isolated neutral Nb–Re diatomic system, lowest state identified, spin-unrestricted SCF
functional: scalar-relativistic r2SCAN
expectation value of S² (0.35 Å apart): 0.00
expectation value of S² (0.4 Å apart): 2.01
expectation value of S² (0.45 Å apart): 2.01
expectation value of S² (0.5 Å apart): 2.01
expectation value of S² (0.6 Å apart): 2.01
expectation value of S² (0.7 Å apart): 2.00

system of two uncharged Li atoms in free space, lowest state identified, spin-unrestricted SCF
functional: scalar-relativistic r2SCAN
expectation value of S² (0.05 Å apart): 2.01
expectation value of S² (0.07 Å apart): 2.01
expectation value of S² (0.1 Å apart): 2.01
expectation value of S² (0.125 Å apart): 0.00
expectation value of S² (0.15 Å apart): 0.00
expectation value of S² (0.2 Å apart): 0.00

system of two uncharged N atoms in free space, lowest state identified, spin-unrestricted SCF
functional: scalar-relativistic r2SCAN
expectation value of S² (0.6 Å apart): 0.00
expectation value of S² (0.7 Å apart): 0.00
expectation value of S² (0.8 Å apart): 0.00
expectation value of S² (0.9 Å apart): 0.00
expectation value of S² (1 Å apart): 0.00

isolated neutral Li–Nb diatomic system, lowest state identified, spin-unrestricted SCF
functional: scalar-relativistic r2SCAN
expectation value of S² (1.4 Å apart): 2.01
expectation value of S² (1.5 Å apart): 12
expectation value of S² (1.6 Å apart): 12
expectation value of S² (1.8 Å apart): 12
expectation value of S² (2 Å apart): 12
expectation value of S² (2.2 Å apart): 12

isolated neutral N–Cd diatomic system, lowest state identified, spin-unrestricted SCF
functional: scalar-relativistic r2SCAN
expectation value of S² (0.15 Å apart): 0.76
expectation value of S² (0.2 Å apart): 0.76
expectation value of S² (0.25 Å apart): 0.76
expectation value of S² (0.3 Å apart): 0.76
expectation value of S² (0.35 Å apart): 0.75
expectation value of S² (0.4 Å apart): 0.76

isolated neutral S–As diatomic system, lowest state identified, spin-unrestricted SCF
functional: scalar-relativistic r2SCAN
expectation value of S² (0.5 Å apart): 3.76
expectation value of S² (0.6 Å apart): 3.75
expectation value of S² (0.7 Å apart): 0.77
expectation value of S² (0.8 Å apart): 0.76
expectation value of S² (0.9 Å apart): 0.76
expectation value of S² (1 Å apart): 0.76

isolated neutral N–P diatomic system, lowest state identified, spin-unrestricted SCF
functional: scalar-relativistic r2SCAN
expectation value of S² (0.35 Å apart): 2.01
expectation value of S² (0.4 Å apart): 2.01
expectation value of S² (0.45 Å apart): 2.01
expectation value of S² (0.5 Å apart): 2.01
expectation value of S² (0.6 Å apart): 2.01
expectation value of S² (0.7 Å apart): 2.01

isolated neutral Mn–Y diatomic system, lowest state identified, spin-unrestricted SCF
functional: scalar-relativistic r2SCAN
expectation value of S² (2 Å apart): 2.96
expectation value of S² (2.2 Å apart): 3.57

isolated neutral Xe–Au diatomic system, lowest state identified, spin-unrestricted SCF
functional: scalar-relativistic r2SCAN
expectation value of S² (2.6 Å apart): 0.76
expectation value of S² (2.8 Å apart): 0.75

isolated neutral Cu–Se diatomic system, lowest state identified, spin-unrestricted SCF
functional: scalar-relativistic r2SCAN
expectation value of S² (1.2 Å apart): 0.75
expectation value of S² (1.3 Å apart): 0.75
expectation value of S² (1.4 Å apart): 0.75
expectation value of S² (1.5 Å apart): 0.75
expectation value of S² (1.6 Å apart): 0.75
expectation value of S² (1.8 Å apart): 0.76

isolated neutral Mn–Tc diatomic system, lowest state identified, spin-unrestricted SCF
functional: scalar-relativistic r2SCAN
expectation value of S² (2 Å apart): 4.73

system of two uncharged Ta atoms in free space, lowest state identified, spin-unrestricted SCF
functional: scalar-relativistic r2SCAN
expectation value of S² (0.4 Å apart): 2.01
expectation value of S² (0.45 Å apart): 2.01
expectation value of S² (0.5 Å apart): 1.01
expectation value of S² (0.6 Å apart): 0.00
expectation value of S² (0.7 Å apart): 0.00
expectation value of S² (0.8 Å apart): 0.00

isolated neutral Sb–Au diatomic system, lowest state identified, spin-unrestricted SCF
functional: scalar-relativistic r2SCAN
expectation value of S² (0.9 Å apart): 0.00
expectation value of S² (1 Å apart): 0.00
expectation value of S² (1.1 Å apart): 0.00
expectation value of S² (1.2 Å apart): 2.01
expectation value of S² (1.3 Å apart): 2.01
expectation value of S² (1.4 Å apart): 2.01

isolated neutral Ar–Lu diatomic system, lowest state identified, spin-unrestricted SCF
functional: scalar-relativistic r2SCAN
expectation value of S² (0.7 Å apart): 0.75
expectation value of S² (0.8 Å apart): 0.75
expectation value of S² (0.9 Å apart): 0.75
expectation value of S² (1 Å apart): 0.80
expectation value of S² (1.1 Å apart): 3.77
expectation value of S² (1.2 Å apart): 0.75

isolated neutral Ne–Pd diatomic system, lowest state identified, spin-unrestricted SCF
functional: scalar-relativistic r2SCAN
expectation value of S² (0.5 Å apart): 0.00
expectation value of S² (0.6 Å apart): 0.24
expectation value of S² (0.7 Å apart): 0.00
expectation value of S² (0.8 Å apart): 0.00
expectation value of S² (0.9 Å apart): 0.00
expectation value of S² (1 Å apart): 0.00

an isolated pair of neutral Si and Tl atoms, lowest electronic state found, spin-unrestricted
functional: scalar-relativistic r2SCAN
expectation value of S² (1.2 Å apart): 0.76
expectation value of S² (1.3 Å apart): 0.76
expectation value of S² (1.4 Å apart): 0.76
expectation value of S² (1.5 Å apart): 0.76
expectation value of S² (1.6 Å apart): 0.76
expectation value of S² (1.8 Å apart): 0.76

isolated neutral C–Tl diatomic system, lowest state identified, spin-unrestricted SCF
functional: scalar-relativistic r2SCAN
expectation value of S² (1.1 Å apart): 0.75
expectation value of S² (1.2 Å apart): 0.76
expectation value of S² (1.3 Å apart): 0.76
expectation value of S² (1.4 Å apart): 0.76
expectation value of S² (1.5 Å apart): 0.76
expectation value of S² (1.6 Å apart): 0.76

isolated neutral Co–Ir diatomic system, lowest state identified, spin-unrestricted SCF
functional: scalar-relativistic r2SCAN
expectation value of S² (0.35 Å apart): 0.00
expectation value of S² (0.4 Å apart): 0.00
expectation value of S² (0.45 Å apart): 0.00
expectation value of S² (0.5 Å apart): 2.01
expectation value of S² (0.6 Å apart): 2.76
expectation value of S² (0.7 Å apart): 2.12

isolated neutral Mg–Cu diatomic system, lowest state identified, spin-unrestricted SCF
functional: scalar-relativistic r2SCAN
expectation value of S² (0.15 Å apart): 0.76
expectation value of S² (0.2 Å apart): 0.76
expectation value of S² (0.25 Å apart): 0.76
expectation value of S² (0.3 Å apart): 0.76
expectation value of S² (0.35 Å apart): 0.76
expectation value of S² (0.4 Å apart): 0.75

isolated neutral Ti–Pb diatomic system, lowest state identified, spin-unrestricted SCF
functional: scalar-relativistic r2SCAN
expectation value of S² (0.3 Å apart): 0.00
expectation value of S² (0.35 Å apart): 0.00
expectation value of S² (0.4 Å apart): 0.00
expectation value of S² (0.45 Å apart): 0.00
expectation value of S² (0.5 Å apart): 0.00
expectation value of S² (0.6 Å apart): 2.03

an isolated pair of neutral B and Tc atoms, lowest electronic state found, spin-unrestricted
functional: scalar-relativistic r2SCAN
expectation value of S² (0.4 Å apart): 0.00
expectation value of S² (0.45 Å apart): 0.00
expectation value of S² (0.5 Å apart): 0.00
expectation value of S² (0.6 Å apart): 0.00
expectation value of S² (0.7 Å apart): 0.00
expectation value of S² (0.8 Å apart): 0.00

isolated neutral Al–Pb diatomic system, lowest state identified, spin-unrestricted SCF
functional: scalar-relativistic r2SCAN
expectation value of S² (0.6 Å apart): 0.76
expectation value of S² (0.7 Å apart): 0.77
expectation value of S² (0.8 Å apart): 0.75
expectation value of S² (0.9 Å apart): 0.76
expectation value of S² (1 Å apart): 0.76
expectation value of S² (1.1 Å apart): 0.76

isolated neutral He–Sc diatomic system, lowest state identified, spin-unrestricted SCF
functional: scalar-relativistic r2SCAN
expectation value of S² (1.2 Å apart): 1.00
expectation value of S² (1.3 Å apart): 1.08
expectation value of S² (1.4 Å apart): 1.15
expectation value of S² (1.5 Å apart): 1.20
expectation value of S² (1.6 Å apart): 1.24
expectation value of S² (1.8 Å apart): 1.28

isolated neutral Be–Kr diatomic system, lowest state identified, spin-unrestricted SCF
functional: scalar-relativistic r2SCAN
expectation value of S² (1.4 Å apart): 0.00
expectation value of S² (1.5 Å apart): 0.00
expectation value of S² (1.6 Å apart): 0.00
expectation value of S² (1.8 Å apart): 0.00
expectation value of S² (2 Å apart): 0.00
expectation value of S² (2.2 Å apart): 0.00

isolated neutral Ne–Xe diatomic system, lowest state identified, spin-unrestricted SCF
functional: scalar-relativistic r2SCAN
expectation value of S² (1.8 Å apart): 0.00
expectation value of S² (2 Å apart): 0.00
expectation value of S² (2.2 Å apart): 0.00
expectation value of S² (2.4 Å apart): 0.00
expectation value of S² (2.6 Å apart): 0.00
expectation value of S² (2.8 Å apart): 0.00

isolated neutral Ca–Cd diatomic system, lowest state identified, spin-unrestricted SCF
functional: scalar-relativistic r2SCAN
expectation value of S² (2 Å apart): 2.01
expectation value of S² (2.2 Å apart): 2.01
expectation value of S² (2.4 Å apart): 2.01
expectation value of S² (2.6 Å apart): 0.00
expectation value of S² (2.8 Å apart): 0.00
expectation value of S² (3 Å apart): 0.00

isolated neutral Ne–Sn diatomic system, lowest state identified, spin-unrestricted SCF
functional: scalar-relativistic r2SCAN
expectation value of S² (1.8 Å apart): 2.01
expectation value of S² (2 Å apart): 2.01
expectation value of S² (2.2 Å apart): 2.01
expectation value of S² (2.4 Å apart): 2.01
expectation value of S² (2.6 Å apart): 2.01
expectation value of S² (2.8 Å apart): 2.01

isolated neutral Si–V diatomic system, lowest state identified, spin-unrestricted SCF
functional: scalar-relativistic r2SCAN
expectation value of S² (0.45 Å apart): 0.76
expectation value of S² (0.5 Å apart): 0.76
expectation value of S² (0.6 Å apart): 0.76
expectation value of S² (0.7 Å apart): 3.76
expectation value of S² (0.8 Å apart): 4.03
expectation value of S² (0.9 Å apart): 3.81

isolated neutral Cr–Nb diatomic system, lowest state identified, spin-unrestricted SCF
functional: scalar-relativistic r2SCAN
expectation value of S² (2 Å apart): 2.73

isolated neutral Kr–Mo diatomic system, lowest state identified, spin-unrestricted SCF
functional: scalar-relativistic r2SCAN
expectation value of S² (3.5 Å apart): 12

an isolated pair of neutral Sb and W atoms, lowest electronic state found, spin-unrestricted
functional: scalar-relativistic r2SCAN
expectation value of S² (0.4 Å apart): 1.76
expectation value of S² (0.45 Å apart): 1.75
expectation value of S² (0.5 Å apart): 3.76
expectation value of S² (0.6 Å apart): 0.75
expectation value of S² (0.7 Å apart): 0.75
expectation value of S² (0.8 Å apart): 0.75

isolated neutral Zr–Ru diatomic system, lowest state identified, spin-unrestricted SCF
functional: scalar-relativistic r2SCAN
expectation value of S² (0.7 Å apart): 2.01
expectation value of S² (0.8 Å apart): 0.26
expectation value of S² (0.9 Å apart): 0.00
expectation value of S² (1 Å apart): 0.00
expectation value of S² (1.1 Å apart): 0.00
expectation value of S² (1.2 Å apart): 0.18